First-principles data

## ordered Ta1.5Nb1.5Sn (#155)
r²SCAN results
incompressibility: 181 GPa

## Ba3TiAs4 (#62)
r2SCAN+rVV10 results
V/N: 30.6 Å³/atom

## Ni3Zn2Ga (#164)
r²SCAN results
Ni 3d contribution to N(EF) in states per eV per Ni atom: 0.72
Zn 3d contribution to N(EF) in states per eV per Zn atom: 0.012
Ga 4s contribution to N(EF) in states per eV per Ga atom: 0.054
Ga 4p contribution to N(EF) in states per eV per Ga atom: 0.43

## MgMn4O8 (#2)
r2SCAN+U results
calculated min. direct gap: 1.31 eV

## La3ZnN (#127)
r2SCAN+rVV10 results
plasma frequency ωp: 3.64 eV
Fermi-surface rms average of vF: 3.97 ×10⁵ m/s
ρ0 × λ: 15.7 ×10⁻¹⁶ Ω m²
lowest Drude plasma frequency: 3.13 eV
maximum plasma frequency: 4.47 eV
ρ × λ (best axis): 11.0 ×10⁻¹⁶ Ω m²

## KAlGe3O8 (Cm)
r²SCAN results
hole effective mass mh* at 19° from [100]: 1.6 m0
b-axis hole effective mass: 3.0 m0
mh* (19° from c*): 3.4 m0

## Zr4RhBi2 (#140)
r²SCAN results
Zr 4d contribution to N(EF) in states per eV per Zr atom: 0.63
Rh 4d contribution to N(EF) in states per eV per Rh atom: 0.23
Bi 6s contribution to N(EF) in states per eV per Bi atom: 0.003
Bi 6p contribution to N(EF) in states per eV per Bi atom: 0.055

## Mg3Pd2Sn (#123)
r²SCAN results
plasma frequency ωp: 6.95 eV
Fermi-surface rms average of vF: 9.99 ×10⁵ m/s
ρ0 × λ: 11.5 ×10⁻¹⁶ Ω m²
lowest Drude plasma frequency: 6.45 eV
maximum plasma frequency: 7.19 eV
ρ × λ (best axis): 10.6 ×10⁻¹⁶ Ω m²

## CaLaAgZn (#216)
r²SCAN results
mean imaginary dielectric constant ε₂ due to interband transitions at wavelengths of 800 to 2500 nm: 25

## Na2PuGeSe4 (#10)
r2SCAN+rVV10 results
average electron effective mass: 17.00 m0

## Hf4Co2Bi5 (#10)
r2SCAN+rVV10 results
6p orbital population per Bi atom (occupied states): 3.4
centre of gravity of the occupied Bi 6p states with respect to the Fermi energy: -2.72 eV

## Sr2PdPt4Sn3 (#115)
r²SCAN results
Sr 4d contribution to N(EF) in states per eV per Sr atom: 0.33
Pd 4d contribution to N(EF) in states per eV per Pd atom: 0.41
Pt 5d contribution to N(EF) in states per eV per Pt atom: 0.41
Sn 5s contribution to N(EF) in states per eV per Sn atom: 0.056
Sn 5p contribution to N(EF) in states per eV per Sn atom: 0.49

## Y2AgAuSe4 (#187)
r2SCAN+rVV10 results
formation energy: -1.28 eV/atom

## U3Cu3Sn4 (I-43d)
r²SCAN results
minimum copper–tin bond distance d_min: 2.68 Å
minimum uranium–copper bond distance d_min: 2.94 Å

## GaHCl2 (#15)
r2SCAN+rVV10 results
effective electron mass at 2° to the a direction: 0.62 m0
electron mass 2° off the ab-plane normal: 3.3 m0
electron mass parallel to the b-axis: 9.7 m0

## Sr2(O2)F2 (#12)
r²SCAN results
elastic tensor component C46: 6.8 GPa

## AgBiSBr2 (#63)
r2SCAN+rVV10 results
B/G: 2.56
vl: 3.20 km/s
transverse wave speed cT: 1.62 km/s
mean sound speed: 1.82 km/s
θD: 183 K
κL,min: 0.41 W/m·K

## Sc3FePd2 (#123)
r²SCAN results
volume-specific absorption cross-section σ_abs/V of a small sphere in H₂O (400–700 nm): 25 μm²/μm³
volume-specific absorption cross-section σ_abs/V of a small sphere in H₂O (700–1350 nm): 6.0 μm²/μm³

## Zr4CoAl (#124)
r²SCAN results
maximum sphere-projected spin moment: 0.44 Bohr magnetons

## C4H12FeN10S4 (P-1)
r2SCAN+rVV10 shifted to the HSE06 gap results
RI at 589 nm (vibration direction 32° from a): 1.82
refractive index n for 589 nm light polarised at 12° to the c axis: 1.88
index of refraction at 39° to the b-axis for a wavelength of 589 nm: 2.04

## Ba3Sr4O7 (Immm)
r²SCAN results
elastic tensor component C11: 144 GPa
elastic tensor component C12: 47.9 GPa
elastic tensor component C13: 55.0 GPa
elastic tensor component C22: 152 GPa
elastic tensor component C23: 48.6 GPa
elastic tensor component C33: 144 GPa

## BaPd3P2 (#12)
r²SCAN results
lightness (L*): 75
CIELAB a*: 1
b*: 13
chroma in the CIE L*a*b* colour space: 13

## Li2NiSi3 (#194)
r²SCAN results
Ni 3d contribution to N(EF) in states per eV per Ni atom: 0.21
Si 3p contribution to N(EF) in states per eV per Si atom: 0.13

## Sr2Pd5Si4 (#64)
r²SCAN results
D(EF): 0.37 per eV per atom